First-principles data

formula & symmetry & case & functional & remark & result \\
\hline
face-centered cubic gold & - & Au-vacancy-assisted migration of Au-site Ge, path: the lowest for long-range travel & DFT-PBEsol & - & migration barrier 0.52 eV \\
formation of [Hf(C$_{2}$O$_{4}$)(OH)$_{4}$]²⁻ and 2 H$_{2}$O from [Hf(OH)$_{6}$]²⁻ and C$_{2}$H$_{2}$O$_{4}$ in aqueous solution & - & ligand, in any protonation state: oxalate & ωB97M-V/C-PCM//B3LYP-D4 with no outer waters & not checked against measurements, and ωB97M-V/SMD's mean absolute error on binding constants is 8.1 log units & log10 of the equilibrium constant at 25 °C 28.4 \\
(-111)-oriented monoclinic HfO$_{2}$ after surface hydroxylation (2.3 × 10¹⁴ terminal and 2.3 × 10¹⁴ bridging OH groups/cm²) & - & surface Hf atom (bonded to 6 O, and to N of the adsorbate; 1.8 Å below the adsorbate-free surface's top heavy atom) beside the adsorbed product of the step O-Hf(NEtMe)3* → O-HfH(NEtMe)2* + MeN=CHMe (earlier: Hf(NEtMe)4 binds at O-H and loses NEtMe as HNEtMe), θ = 0.76 nm⁻² & HSE06 ΔSCF on r2SCAN+rVV10 geometries & its lab check passed, but had no case like this; the product may have lower forms; less sure for a transition metal in a compound & core-level Hf 4f7/2 binding-energy shift (relative to the substrate's own line) 0.06 eV \\
bare Ru(0001) & - & inhibitor layer of 1-hexyne (bound by BuCCH → C6H9* + ½ H2), 1.57 nm² cell & optB88-vdW//r2SCAN+rVV10 & r2SCAN+rVV10 missed its lab check on layers' densities and losses & reaction energy per added molecule (from 0 to 0.6 per nm²) -2.74 eV; reaction energy per added molecule (from 0.6 to 1.3 per nm²) -2.73 eV; reaction energy per added molecule (from 1.3 to 1.9 per nm²) -2.77 eV; reaction energy per added molecule (from 1.9 to 2.5 per nm²) -2.71 eV; reaction energy per added molecule (from 2.5 to 3.8 per nm²) -2.23 eV; reaction energy per added molecule (from 3.8 to 4.4 per nm²) -2.54 eV \\
melt-quenched amorphous InGaZnO$_{4}$ (quench rate 3 K/ps) & - & In atom (neighbours O at 2.17, 2.17, 2.19, 2.24, 2.28 and 2.31 Å; nearest metal Ga at 3.14 Å; 3.12 Å from the defect) at interstitial H (charge +1; as a hydroxyl; nearest metals Ga at 2.3 Å, In at 2.5 Å, In at 2.8 Å, In at 3.1 Å and Zn at 3.2 Å) & r2SCAN ΔSCF & not checked against measurements; a learned potential made the glass; without the cell's charged background, about 0.2 eV higher per unit of positive charge & core-level In 3d binding-energy shift (relative to its element's mean in the defect-free film) 0.27 eV \\
(0001) surface of β-Si$_{3}$N$_{4}$ with NH$_{2}$ and NH coverages of 6.0 and 6.0 nm⁻² & - & surface N atom (bonded to 2 H and Si, and to Ti of the adsorbate; donating 2 H bonds to N; level with the adsorbate-free surface's top heavy atom) beside intact adsorbed TiBr4, θ = 0.67 nm⁻² & HSE06 ΔSCF on r2SCAN+rVV10 geometries & its lab check passed, but had no case like this & core-level N 1s binding energy (from the vacuum level of the adsorbate-free surface, calibrated to one measured line) 402.79 eV; core-level N 1s binding-energy shift (relative to the substrate's own line) 2.36 eV \\
monoclinic (P21/c) ZrO2 with Be on 9.38% of the cation sites and compensating vacancies on 4.69% of the O sites & - & stress-free, one quasi-random Zr29Be3O61 cell & r2SCAN+rVV10 & - & mean Bader charge of Be 1.76 e; mean Bader charge of Zr 2.68 e; mean Bader charge of O -1.36 e \\
OH-terminated α-cristobalite SiO$_{2}$(101) bearing 4.9 single Si–OH groups per square nanometer & - & surface O atom (bonded to H and Si, and to Al of the adsorbate; level with the adsorbate-free surface's top heavy atom) beside intact adsorbed AlHMe2, θ = 0.61 nm⁻² & r2SCAN on r2SCAN+rVV10 geometries & - & Bader charge of O (ground state) -1.55 e; Bader charge of O (with the core hole, counting its charge) -1.06 e \\
gas-phase reaction AlH2(NEtMe) → AlH3 + MeN=CHMe & - & - & transition-state theory on PBE0-D3(BJ) & not checked against measurements; the saddle lies below the separated products & log10 of the high-pressure rate constant in s⁻¹ (200 °C) -2.3; log10 of the high-pressure rate constant in s⁻¹ (300 °C) 0.4; log10 of the high-pressure rate constant in s⁻¹ (400 °C) 2.3 \\
pair of neutral Cs and Re atoms in vacuum & - & lowest-energy electronic solution found, interaction potential in units of the bare nucleus–nucleus Coulomb energy & scalar-relativistic r2SCAN & not checked against measurements & screening function (0.4 Å apart) 0.0586; screening function (0.45 Å apart) 0.0457; screening function (0.5 Å apart) 0.0365; screening function (0.6 Å apart) 0.0242; screening function (0.7 Å apart) 0.0163; screening function (0.8 Å apart) 0.0111 \\
rutile-structured TiO$_{2}$ with Ti-site co-substitution of 1 Al and 1 P per 16-f.u. supercell & - & most stable configuration found, fully relaxed cell, P1 symmetry & r2SCAN+rVV10 & not checked against measurements; the rutile cell can't hold a distortion that may lower it & share of O in the valence band edge 0.97; share of Ti in the conduction band edge 0.95; share of O in the conduction band edge 0.05 \\
Cu$_{2}$O(100) surface bearing 5.6 bridging OH groups per nm², representing the native oxide of copper & - & reaction [C2H5O]* + HfCl4 → Cl* + [C2H5O]HfCl3 at a full inhibitor layer of ethanol (bound by EtOH + OH* → C2H5O* + H2O; 5.6 per nm²), less one molecule per cell,, 1.43 nm² surface unit cell, gas-phase pressure of 10 Pa & transition-state theory on optB88-vdW//r2SCAN+rVV10 & not checked against measurements; from a constrained structure, not a true saddle; in the adsorbed product the ligand only bridges to the surface; other bonds change too; with estimated vibrations & log10 of the reverse rate constant in s⁻¹ (250 °C) 7.3 \\
ligand dissociation step Al(CH$_{3}$CH(CH$_{3}$)O)(CH$_{3}$)_ads → Al(CH$_{3}$CH(CH$_{3}$)O)_ads + CH$_{3}$_ads on the Al-terminated Al$_{3}$Ti(110) slab & - & - & RPBE//rev-vdW-DF2 & this method puts whole depositions too far uphill & reaction energy (each species adsorbed separately) 0.78 eV \\
copper & Fm-3m & randomly distributed N interstitials, c = 2.9/100 per lattice site, no phonons, direction-averaged & PBEsol + Kubo-Greenwood & not checked against measurements & residual resistivity 26.3 μΩ cm; residual resistivity per defect concentration 9.1 μΩ cm per % of sites \\
rutile SnO2 & P42/mnm & Al on Sn's site next to Nb on Sn's site, charge 0 & DFT (r2SCAN) & - & Bader charge of Sn (one atom 4.5 Å from the defect's centre) 2.56 e; Bader charge of Sn (one atom 4.6 Å from the defect's centre) 2.56 e; Bader charge of Sn (one atom 4.9 Å from the defect's centre) 2.57 e \\
missing oxygen atom in amorphous Ga-Zn oxide with an Ga-to-Zn atomic ratio of 1:5 & - & number of atoms: 150, sample index: 1 & DFT (r2SCAN) & a learned potential made the glass; not checked against measurements; the RPA puts such levels lower in energy; corrected for the glass's own relaxation & transition level below conduction band (+2/0, between each charge's most stable site) -0.31 eV \\